Simulation summary

BSE on r²SCAN run on nitrogen(III) fluoride (NF3) [I-43d, cubic], element: F finished: BSE depth of the lowest-energy F K-edge XAS peak below the CBM = 8.7 eV, X-ray linear dichroism (XLD) at the fluorine K edge = 0.00 Mb